DFT results

Ba₂Pt₂Ge (#15) | HSE06 hybrid DFT | calculated VBM–CBM gap 0.00 eV
Cs₂TiBr₄Cl₂ (#12) | HSE06 hybrid DFT | calculated VBM–CBM gap 2.75 eV
Y₂TeS₂ (#164) | HSE06 hybrid DFT | calculated VBM–CBM gap 2.43 eV
Na₂BaBr₄ (#63) | HSE06 hybrid DFT | calculated VBM–CBM gap 5.25 eV